formula, space group, case, measured, theory, remark, result
Ti4Fe3Rh, P4/mmm, -, -, DFT (r2SCAN), doubtful, computed band gap 0.00 eV
ZrSe2, C2/m, "Se-site P (P_Se), 1 in every 24 substituted", "undoped ZrSe2 (1T, P-3m1): band gap = 1.1 eV", HSE06+D3(BJ), -, computed widest band gap in the vicinity of the Fermi level 0.436 eV; computed HOMO-LUMO gap 0.000 eV
Pb4Hf3TiO12, Pm, "Al substituting for Pb (site 3 of 3), 1 in 8", -, r²SCAN+rVV10, -, ΔE_sub -0.42 eV
Al4CoTi, Amm2, "(010) facet, slab thickness = 3.9 Å", -, MACE-MPA-0 (machine-learned potential), -, specific surface energy 1.39 J/m^2
BiSc2O2, I4/mmm, "(101) facet, slab thickness = 3.5 Å", -, DFT (r2SCAN), -, DOS within ~0.2 eV of E_F 0.293 states/eV per atom
Ga7NP3As3, Cm, "P-site Sb (Sb_P) (site 2 of 3), 1 in every 9 substituted", -, hybrid DFT (HSE06), "doubtful: the cells may differ in a second way, such as a distortion that only some of them made, so their differences needn't come from the stated change", computed widest band gap in the vicinity of the Fermi level 0.872 eV; computed HOMO-LUMO gap 0.872 eV
TaAs, I41md, "As-site Bi (Bi_As), 1 in every 18 substituted", -, DFT (r2SCAN), -, computed HOMO-LUMO gap 0.000 eV
MgZrSb, -, "(001) film, about 7 Å thick (on the ordered crystal's own axes)", -, hybrid DFT (HSE06), -, computed band gap 0.00 eV
Mo2Ta, P4/mmm, "(110) facet, slab thickness = 6.7 Å", -, DFT-PBEsol, -, workfunction 4.72 eV
Ti3PdAl2, Cmmm, "(100) surface, 5.7 Å film", -, HLE17, -, DOS within ~0.2 eV of E_F 1.358 states/eV per atom
InMg5, Cmmm, "neutral In-on-Mg antisite defect (In_Mg) (site 3 of 3), in the indium-rich limit, using a cell of 36 atoms", -, DFT-PBEsol, -, energy of formation -0.36 eV
Pd7Ti, Fm-3m, "neutral missing Ti atom (v_Ti), 32 atoms per supercell", -, DFT (r2SCAN), -, average outward movement of the atoms coordinating the defect site 0.046 Å; greatest distance moved by any host atom 0.046 Å